DFT results

## ordered Sn0.5Si3Ge2.5C [#1], neutral silicon vacancy (site 2 of 6), supercell size: 28 atoms
AM05 results
density of states within about 0.4 eV of the Fermi level: 0.220 states/eV per atom

## La3Ag4Sn2Ge2 [#12], (110) facet, 6.5 Å thick film
DFT (r2SCAN) results
surface energy: 1.05 J/m2

## AsP5 [#8]
rev-vdW-DF2 results
formation energy: 0.03 eV/atom

## CsC2N5 [#15], aluminum-for-carbon substitution (2-fold site), 1 of 8 replaced
DFT (r2SCAN) results
net spin moment of the cell: 1 μB
largest spin moment on one atom: 0.653 μB